Simulation summary

Calculations on BaNb$_8$O$_{14}$ (space group Pbam) with DFT-HSE06 yield a calculated band gap of 0.86 eV.